First-principles data

Calculations on ferroelectric orthorhombic hafnium dioxide with WC (remark: doubtful: it includes the strain energy of another functional's geometry) yield a ΔE relative to Pbca of 10.05 meV per atom.